Calculated properties

With RPBE + a wind-force scattering model, we obtain for the exchange of a solute Zn atom with a neighboring Mo vacancy in Mo (Im-3m, No. 229) (jump distance 2.73 Å, fractional displacement (0.5, 0.5, 0.5)) (remark: the same calculation in r2SCAN missed its lab check; the calculated sign isn't robust; its sign is often wrong in transition metals) an electron-wind coefficient K, the wind's effective charge times the resistivity (negative if pushed along the electron flow) (current along the jump) of 11 μΩ cm.
With DFT-r2SCAN, we obtain for the O-O pair (interstitial O) in Cu (Fm-3m) (108-site supercell, 3.73 Å apart, sharing 1 host neighbour, each O beside 6 Cu) (remark: not checked against measurements) a binding energy (positive if they attract) of -0.089 eV.
Calculations on gaseous CdCl2 (name: cadmium dichloride) with binary-encounter-Bethe (BEB) theory on Hartree-Fock orbitals with an ωB97M-V threshold (remark: not checked against measurements) yield a peak total electron-impact ionization cross section of 10.2 Å² and an electron energy at the peak of the ionization cross section of 74 eV.
With harmonic transition-state theory on RPBE//rev-vdW-DF2, we obtain for the reaction Co(iPr-amd)2* + H* → Co(iPr-amd)* + HiPr-amd* on Co(0001) (HiPr-amd: N,N'-diisopropylacetamidine, iPr-amd: N,N'-diisopropylacetamidinate) (remark: the saddle is only one stage's, and another may be higher; the barrier may be far too high, as the path may not begin at the reactant's lowest pose; DFT didn't follow the whole path) a log10 of the forward rate constant in s⁻¹ (200 °C, per site at unit coverages) of -23.7, a log10 of the forward rate constant in s⁻¹ (300 °C, per site at unit coverages) of -17.7, a log10 of the forward rate constant in s⁻¹ (400 °C, per site at unit coverages) of -13.4 and a log10 of the backward rate constant in s⁻¹ (300 °C, per site at unit coverages) of -17.9.
With r2SCAN+rVV10, we obtain for the removal of one surface atom as SiH3(g) on 4H-SiC(0001), with one H on each top Si atom, after adsorbing 2.0 HCl per nm² (0.98 nm² cell) (remark: not checked against measurements; a rebuilt layer, which a real surface needn't reach; an upper bound; on the hexagonally stacked one of this polytype's two terraces) a removal energy (at the easiest site found, with any ligands taken from the surface) of 3.21 eV.
Calculations on a top Ga atom (originally bonded to 6 F) carrying 1 Cl (the surface has 1 F fewer) on GaF3(01-12) at its sixfold site (2.01 nm² cell) with r2SCAN+rVV10 yield a Bader charge of the Ga atom of 2.10 e, an outward displacement of the Ga atom of 0.05 Å, a length of the Ga atom's shortest bond to the surface of 1.93 Å and a number of the Ga atom's remaining bonds to the surface of 5.
Calculations on an O atom (bonded to 1 In, 1 Ga and 1 Zn; 3.17 Å from the defect) at an O vacancy (charge 0; the missing O was bonded to 3 In and 1 Ga; nearest metals In at 1.6 Å, In at 2.2 Å, In at 2.5 Å, Ga at 2.6 Å and Zn at 3.4 Å) in low-density a-InGaZnO₄ model with ρ = 4.75 g·cm⁻³ with DFT-r2SCAN (remark: such values missed their lab check; a learned potential made the glass) yield a quadrupole coupling C_Q of ¹⁷O of 6.08 MHz and a field-gradient asymmetry η of 0.45.
With DFT-PBEsol, we obtain for Al on Mo's site in a stack of monoclinic HfO2(010) between Mo(110) electrodes with 5.6 more O per nm² (topmost electrode plane facing the oxide at interface 1, 9 Mo + 2 O ligands, N$_{s}$ = 9.4×10¹³ cm⁻²) (remark: one site in one model; not checked against measurements) a formation energy at the electrode's Fermi level (against fcc Al and bcc Mo) of -1.03 eV.